Within r²SCAN, InGaZnO4 (R3m) with Pb on 11.1% of the In sites (1.4×10²¹ cm⁻³) (crystal with Ga and Zn in separate layers, periodic array of neutral dopants, at the undoped r2SCAN lattice, no spin-orbit coupling) (remark: not checked against measurements; its carriers are neither clearly free nor bound) is found to have a theoretical mean energy of the majority-spin impurity band in the gap (above the valence band edge) of 1.44 eV, a theoretical bottom of the majority-spin impurity band in the gap (above the valence band edge) of 0.99 eV, a theoretical top of the majority-spin impurity band in the gap (above the valence band edge) of 1.53 eV, a filling of the majority-spin impurity band in the gap of 96 %, a share on Pb of the majority-spin impurity band in the gap of 33 % and a share on Pb's neighbors of the majority-spin impurity band in the gap of 50 %.
Sn-doped AlN (P63mc, 2.78% of Al sites substituted, 1.3×10²¹ cm⁻³) (without spin-orbit coupling, periodic arrangement of neutral dopant atoms, undoped bulk r2SCAN cell dimensions) was studied in TASK on r2SCAN geometries (remark: not checked against measurements), where its theoretical mean energy of the majority-spin impurity band in the gap (above the valence band edge) equals 3.97 eV, its theoretical bottom of the majority-spin impurity band in the gap (above the valence band edge) equals 3.81 eV, its theoretical top of the majority-spin impurity band in the gap (above the valence band edge) equals 4.04 eV, its filling of the majority-spin impurity band in the gap equals 100 %, its share on Sn of the majority-spin impurity band in the gap equals 31 % and its share on Sn's neighbors of the majority-spin impurity band in the gap equals 55 %.